{"formula": "CsNd(SeO3)2", "sg": "C2/c", "xc": "DFT-r2SCAN", "effective mass of holes at 5° to the a-axis [mₑ]": 1.6, "effective mass of holes in the b direction [mₑ]": 7.0, "m* of holes at 5° from the normal to (001) [mₑ]": 22}
{"formula": "Te2O3F2", "sg": "P-1", "xc": "r²SCAN+rVV10", "hole effective mass at 31° from the normal to the ac plane [mₑ]": 0.95, "hole eff. mass (7° from c) [mₑ]": 2.6, "effective mass of holes at 35° to the a-axis [mₑ]": 4.4}
{"formula": "Y5SnSe4", "sg": "I4/m", "xc": "r²SCAN+rVV10", "shear modulus μ [GPa]": 43.7, "Young's modulus E [GPa]": 110, "Poisson's coefficient ν": 0.26, "theoretical density [g cm⁻³]": 5.85, "bulk modulus [GPa]": 77.9, "A_U": 1.8}
{"formula": "LaMgAg2", "sg": "R-3m", "xc": "DFT-r2SCAN", "R(450 nm) [%]": 47, "R(550 nm) [%]": 55, "R(633 nm) [%]": 61, "R(650 nm) [%]": 61}
{"formula": "Ca2Y3Sn4", "sg": "P21/c", "xc": "DFT-r2SCAN", "DOS(E_F) [per eV per atom]": 0.29}
{"formula": "La2Rh3PtSi4", "sg": "P-4m2", "xc": "DFT-r2SCAN", "EFG V_zz (La) [×10²¹ V/m²]": 5.04, "electric field gradient asymmetry η at the lanthanum nucleus": 0.03, "La NQCC (absolute value) [MHz]": 25.1, "highest NQR transition frequency for La [MHz]": 5.38}
{"formula": "LiCePO", "sg": "P4/nmm", "xc": "DFT-HSE06", "calculated band gap E_g [eV]": 0.52}
{"formula": "Li4SeO5", "sg": "C2/c", "xc": "r²SCAN with spin–orbit coupling", "valence-band spin splitting [meV]": 0.00, "spin-splitting coefficient α_VB [eV Å]": 0.00, "energy separation of the spin-split conduction bands [meV]": 0.00, "linear spin-splitting coefficient of the conduction band [eV Å]": 0.00}
{"formula": "FeNi2Pt6", "sg": "P4_2/mnm", "xc": "DFT-r2SCAN", "formation energy [eV/atom]": -0.21}
{"formula": "MnSnS2", "sg": "R-3m", "xc": "DFT-r2SCAN", "color coordinate L*": 77, "CIELAB a*": -1, "colour coordinate b*": 6, "chroma C*": 6}
{"formula": "PaPu6O12", "sg": "R-3", "xc": "r²SCAN+U", "calculated band gap of the insulating spin channel [eV]": 4.03}
{"formula": "BaNiAuP", "sg": "P4/nmm", "xc": "DFT-r2SCAN", "imaginary part of the dielectric constant due to interband transitions at 0.5 eV": 49, "imaginary part of the dielectric constant due to interband transitions at 0.75 eV": 33, "imaginary part of the dielectric constant due to interband transitions at 1 eV": 13, "imaginary part of the dielectric constant due to interband transitions at 1.25 eV": 13, "imaginary part of the dielectric constant due to interband transitions at 1.5 eV": 12, "imaginary part of the dielectric constant due to interband transitions at 2 eV": 8.9}
{"formula": "Mg2Pt3Zn4", "sg": "C2/m", "xc": "DFT-r2SCAN", "spectral extent of optical hyperbolicity [eV]": 0.00, "mean imaginary part of the interband dielectric function from 800 to 2500 nm": 28}
{"formula": "Mn4BiSb3", "sg": "Pmm2", "xc": "DFT-r2SCAN", "volume per atom [Å^3/atom]": 22.3}
{"formula": "AgHg2PO4", "sg": "Pbam", "xc": "DFT-r2SCAN", "ratio of bulk modulus to shear modulus": 2.71, "speed of sound (longitudinal) [km/s]": 3.62, "transverse wave speed c_T [km/s]": 1.80, "average speed of sound [km/s]": 2.02, "T_Debye [K]": 241, "minimum lattice thermal conductivity [W m-1 K-1]": 0.64}
{"formula": "Tb3Cu3Sb4", "sg": "I-43d", "xc": "DFT-r2SCAN", "shear modulus μ [GPa]": 55.9, "Young's modulus E [GPa]": 137, "Poisson's coefficient ν": 0.23, "theoretical density [g cm⁻³]": 8.77, "bulk modulus [GPa]": 83.6, "A_U": 0.00}
{"formula": "PtCuAg2", "sg": "P4mm", "xc": "DFT-r2SCAN", "imaginary part of the dielectric constant due to interband transitions at 0.5 eV": 39, "imaginary part of the dielectric constant due to interband transitions at 0.75 eV": 29, "imaginary part of the dielectric constant due to interband transitions at 1 eV": 22, "imaginary part of the dielectric constant due to interband transitions at 1.25 eV": 19, "imaginary part of the dielectric constant due to interband transitions at 1.5 eV": 18, "imaginary part of the dielectric constant due to interband transitions at 2 eV": 16}
{"formula": "Mg2Hg2SF6", "sg": "Fd-3m", "xc": "DFT-r2SCAN", "EFG V_zz (Mg) [×10²¹ V/m²]": 0.137, "electric field gradient asymmetry η at the magnesium nucleus": 0.00, "Mg NQCC (absolute value) [MHz]": 0.660, "highest NQR transition frequency for Mg [MHz]": 0.198, "EFG V_zz (S) [×10²¹ V/m²]": 0.00, "EFG V_zz (F) [×10²¹ V/m²]": 2.31}
{"formula": "fluorite-type cobalt disilicide", "xc": "DFT-r2SCAN", "optical dielectric constant (real part, 633 nm)": 0.63, "Im(ε) at 633 nm": 3.9}
{"formula": "Ba2ZrTiS6", "sg": "R-3m", "xc": "DFT-r2SCAN", "band gap pressure coefficient [meV/GPa]": -41.0, "calculated hydrostatic deformation potential of the gap (dE_g/dlnV) [eV]": 2.45, "calculated volume deformation potential of the minimum direct band gap [eV]": 2.45, "bulk modulus [GPa]": 59.8}
{"formula": "NaRuO2F2", "sg": "P2_1/c", "xc": "DFT-r2SCAN", "m_e* along c [mₑ]": 0.37, "electron effective mass m_e* along the b direction [mₑ]": 11}
{"formula": "Cu7Al3", "sg": "C2/m", "xc": "DFT-r2SCAN", "elastic stiffness constant C44 [GPa]": 102, "elastic stiffness constant C55 [GPa]": 33.0, "elastic stiffness constant C66 [GPa]": 88.6, "elastic stiffness constant C15 [GPa]": 27.2, "elastic stiffness constant C25 [GPa]": 16.8, "elastic stiffness constant C35 [GPa]": -43.6}
{"formula": "La12Fe6In", "sg": "Im-3", "xc": "DFT-r2SCAN", "EFG V_zz (La) [×10²¹ V/m²]": -9.59, "electric field gradient asymmetry η at the lanthanum nucleus": 0.68, "La NQCC (absolute value) [MHz]": 47.8, "highest NQR transition frequency for La [MHz]": 9.74, "EFG V_zz (Fe) [×10²¹ V/m²]": -2.98, "electric field gradient asymmetry η at the iron nucleus": 0.80}
{"formula": "Y2Rh6Si", "sg": "Fm-3m", "xc": "DFT-r2SCAN", "remark": "metallic, and in good metals electrons carry most of the heat", "ratio of bulk modulus to shear modulus": 3.28, "speed of sound (longitudinal) [km/s]": 5.18, "transverse wave speed c_T [km/s]": 2.41, "average speed of sound [km/s]": 2.71, "T_Debye [K]": 318, "minimum lattice thermal conductivity [W m-1 K-1]": 0.86}